Calculations on one impact of a neutral 6.8 eV Xe atom on bare Pt(111) (incident at 45° from the normal, on a line that passes 0.97 Å from Pt at the top and 1.34 Å from Pt at the top, slab at 0 K, depths below the host's highest atom, negative above it) with r2SCAN molecular dynamics (remark: one trajectory, not a mean) yield an E_kin,proj(t = 129 fs) of 3.16 eV, an E_kin,proj(t = 135 fs) of 2.86 eV, an E_kin,proj(t = 193 fs) of 3.85 eV, an E_kin,proj(t = 246.9 fs) of 3.99 eV, an E_kin,proj(t = 273.8 fs) of 3.96 eV and an E_kin,proj(t = 327.9 fs) of 3.89 eV.
Calculations on one impact of a neutral 5 eV Cl atom on Cu(111) without adsorbates (incident along the normal, aimed at a point 0.1 Å from the highest Cu atom, on a line that passes 0.10 Å from Cu at the top and 1.36 Å from Cu 2.1 Å below the top, slab at 0 K, depths below the host's highest atom, negative above it) with r2SCAN molecular dynamics (remark: the total energy wasn't well conserved; one trajectory, not a mean) yield an E_kin,proj(t = 102.3 fs) of 0.36 eV, an E_kin,proj(t = 142.5 fs) of 0.41 eV, an E_kin,proj(t = 172.9 fs) of 1.07 eV, an E_kin,proj(t = 198.4 fs) of 0.56 eV, an E_kin,proj(t = 242.8 fs) of 0.28 eV and an E_kin,proj(t = 283 fs) of 0.44 eV.
With r2SCAN molecular dynamics, we obtain for one impact of a neutral 50 eV Ar atom on initially adsorbate-free p(2×2) asymmetric-dimer Si(100) slab with F added at an areal density of 13.5 nm⁻² (incident at 75° from the normal, on a line that passes 1.42 Å from F 0.9 Å above the top and 1.69 Å from F 0.3 Å above the top, slab at 0 K, depths below the host's highest atom, negative above it) (remark: one trajectory, not a mean) an E_kin,proj(t = 149.1 fs) of 45.17 eV.
Calculations on one impact of a neutral 15 eV Ar atom on clean monoclinic HfO2(-111) surface (incident along the normal, on a line that passes 0.80 Å from O 1.2 Å below the top and 1.59 Å from Hf 1.2 Å below the top, slab at 0 K, depths below the host's highest atom, negative above it) with r2SCAN molecular dynamics (remark: the total energy wasn't well conserved; one trajectory, not a mean) yield an E_kin,proj(t = 1.3 fs) of 15.03 eV, an E_kin,proj(t = 8.9 fs) of 15.05 eV, an E_kin,proj(t = 16.6 fs) of 14.91 eV, an E_kin,proj(t = 24.3 fs) of 13.70 eV, an E_kin,proj(t = 32.9 fs) of 8.16 eV and an E_kin,proj(t = 41.6 fs) of 1.56 eV.
With r2SCAN molecular dynamics, we obtain for one impact of a neutral 14 eV Ar atom on (0001) plane of graphite (incident at 60° from the normal, on a line that passes 1.74 Å from C at the top and 1.03 Å from C at the top, slab at 0 K, depths below the host's highest atom, negative above it) (remark: one trajectory, not a mean) an E_kin,proj(t = 1.3 fs) of 14.03 eV, an E_kin,proj(t = 9.2 fs) of 14.01 eV, an E_kin,proj(t = 17.1 fs) of 13.88 eV, an E_kin,proj(t = 25.1 fs) of 13.41 eV, an E_kin,proj(t = 33.3 fs) of 12.27 eV and an E_kin,proj(t = 41.9 fs) of 10.85 eV.
With r2SCAN molecular dynamics, we obtain for one impact of a neutral 15 eV He atom on W(100) without adsorbates (incident along the normal, on a line that passes 0.19 Å from W 1.5 Å below the top and 0.21 Å from W 4.7 Å below the top, slab at 0 K, depths below the host's highest atom, negative above it) (remark: one trajectory, not a mean) an E_kin,proj(t = 0.5 fs) of 14.89 eV, an E_kin,proj(t = 2.9 fs) of 14.64 eV, an E_kin,proj(t = 5.4 fs) of 14.03 eV, an E_kin,proj(t = 7.9 fs) of 12.76 eV, an E_kin,proj(t = 10.6 fs) of 10.93 eV and an E_kin,proj(t = 14.2 fs) of 0.93 eV.
With r2SCAN molecular dynamics, we obtain for one impact of a neutral 25 eV Cl atom on Mo(110) without adsorbates (incident along the normal, on a line that passes 0.87 Å from Mo at the top and 0.84 Å from Mo 2.1 Å below the top, slab at 0 K, depths below the host's highest atom, negative above it) (remark: one trajectory, not a mean) an E_kin,proj(t = 0.7 fs) of 27.13 eV, an E_kin,proj(t = 5.9 fs) of 28.18 eV, an E_kin,proj(t = 10.9 fs) of 28.81 eV, an E_kin,proj(t = 16.1 fs) of 23.45 eV, an E_kin,proj(t = 20.6 fs) of 10.80 eV and an E_kin,proj(t = 24.3 fs) of 11.13 eV.